DFT results

Compound; Symmetry; System; Functional; Result
IrCo5; R-3m; -; r²SCAN; B0 234 GPa
Ca7Si2As2; Fd-3m; -; r2SCAN+rVV10; total magnetic moment per atom 0.00 μB per atom
WB6O12; R-3; -; r²SCAN; computed direct gap Eg^dir 4.04 eV
TcGa15ON15; Cm; -; r²SCAN; V/N 11.6 A^3/atom
PtFe2; P4/mmm; -; r²SCAN; "shear elastic modulus 43 GPa; elastic modulus (E) 121 GPa"
V2Hf4O; Fd-3m; -; a learned potential, on slabs that it relaxed and DFT didn't; "Wulff-averaged surface energy from slabs optimized by a machine learning interatomic potential without DFT relaxation 2.09 J/m^2; Wulff area fraction of the main facet family from slabs relaxed with a machine-learning potential but not with DFT 32 %; Wulff shape flatness (MLIP-relaxed slabs, no DFT relaxation) 1; elongation of the Wulff polyhedron based on surface slabs relaxed by a machine-learned force field instead of DFT 1; ECS sphericity from MLFF-relaxed slabs without DFT relaxation 0.97"
Cd16CuGe8Si8P31; P1; -; r2SCANh; total magnetic moment per atom 0.00 μB per atom
Ta36AuSi17C18; R3m; (01-12) surface; r²SCAN; γ_surf 2.42 J/m^2